Crystal, System, Theory, Remark, Result
amorphous HfO2 with 6.7 OH per nm², "band of the O-H stretch of weakly hydrogen-bonded OH bonded to two Hf (the lower in wavenumber of 2 such; one mode per cell) at the reacting site after the step O-H* + HfCl4 → O-HfCl3* + HCl, 1.2 nm² cell", r2SCAN+rVV10, "one small patch, and a learned potential made the glass; the product may have lower forms", mean length of the stretching bonds 0.968 Å; Cartesian force constant between the bond's two atoms (along the bond) 46.5 eV/Å²; hydrogen-bond length from H to Cl 2.56 Å
low-cristobalite SiO2(101) (single-silanol coverage: 4.9 nm⁻²), "band of the Si-O stretch of OH bonded to Mg and Si (3 modes per cell) at the reacting site after the step Mg-O-H* + HfCl4 → Mg-O-HfCl3* + HCl (earlier: MgCp2 binds at O-H and loses Cp as CpH, then H2O replaces the grafted group's Cp with OH, releasing CpH), cell area 1.6 nm²", r2SCAN+rVV10, the product may have lower forms, mean length of the stretching bonds 1.648 Å; Cartesian force constant between the bond's two atoms (along the bond) 23.4 eV/Å²; share of the named motion in the band 47 %
(0001) face of beta-Si3N4 carrying 6.0 NH2 sites and 6.0 NH sites per nm², "band of the N-H stretch of hydrogen-bonded NH2 bonded to Hf and Si (the lower in wavenumber of 2 such; one mode per cell) at the reacting site before the step N-HfCl2(NH2)* + NH3 → N-HfCl(NH2)2* + HCl (earlier: HfCl4 binds at N-H and loses Cl as HCl, then NH3 replaces the grafted group's Cl with NH2, releasing HCl), cell area 1.5 nm²", r2SCAN+rVV10, -, mean length of the stretching bonds 1.034 Å; Cartesian force constant between the bond's two atoms (along the bond) 33.3 eV/Å²; hydrogen-bond length from H to N 2.00 Å
fully passivated Si(100)-2×1 with one OH on each dimer atom along one side of the row and one H on each along the other, "band of the Si-H stretch of SiH bonded to three Si (one mode per cell) at the reacting site after the step O-H* + O-HfCl3* → (O)2HfCl2* + HCl (earlier: HfCl4 binds at O-H and loses Cl as HCl), cell area 1.2 nm²", PBEsol, the product may have lower forms, mean length of the stretching bonds 1.506 Å
"(2×2)-O/Ir(111), 0.25 ML in fcc hollow sites", "band of the C-H stretch of CH bonded to two C and Ru (the higher in wavenumber of 2 such; 7 modes per cell) at the reacting site after the step Ru(EtCp)2 → C14H17Ru* + H* (Ru(EtCp)2 dissociates at a C-H bond of an ethyl's CH3), cell area 1.0 nm²", PBEsol, the product may have lower forms, mean length of the stretching bonds 1.091 Å
"InGaZnO4 (amorphous, surface OH: 6.9 nm⁻²)", "band of the Ga-O stretch of O bonded to Ga and W (mixed with the W-O stretch of O bonded to Ga and W; one mode per cell) at the reacting site after the step O-H* + O-WF5* → (O)2WF4* + HF (earlier: WF6 binds at O-H and loses F as HF), cell area 1.2 nm²", rev-vdW-DF2, "one small patch, and a learned potential made the glass; the product may have lower forms", mean length of the stretching bonds 1.855 Å
bare (0001)-oriented Ru, "band of the C-C stretch of CH bonded to two C and Ru (the 3rd highest in wavenumber of 5 such; one mode per cell) at the reacting site after the step RuCp2 → Ru(C5H5)* + C5H5*, cell area 1.0 nm²", r2SCAN+rVV10, the product may have lower forms, mean length of the stretching bonds 1.425 Å; Cartesian force constant between the bond's two atoms (along the bond) 27.9 eV/Å²
bare Al(111), "band of the antisymmetric C-H stretch of CH3 bonded to N (4 modes per cell) at the reacting site after the step SiMe3* → SiMe2* + Me* (earlier: SiMe3(NMe2) dissociates at its bond to NMe2), 1.1 nm² cell", PBEsol, the product may have lower forms, mean length of the stretching bonds 1.107 Å
OH-terminated 4H-SiC(0001) (one OH per surface Si atom), "band of the O-H stretch of weakly hydrogen-bonded OH bonded to Si (one mode per cell) at the reacting site after the step O-H* + Hf(NMe2)4 → O-Hf(NMe2)3* + HNMe2, cell area 1.0 nm²", rev-vdW-DF2, an idealized termination; the product may have lower forms, mean length of the stretching bonds 0.979 Å
"hydroxylated hexagonal La2O3(0001), with 10.0 OH per nm²", "band of the O-H stretch of OH bonded to three La (one mode per cell) at the reacting site after the step O-H* + HfCl4 → O-HfCl3* + HCl, 1.2 nm² cell", rev-vdW-DF2, one of several forms of this termination; the product may have lower forms, mean length of the stretching bonds 0.975 Å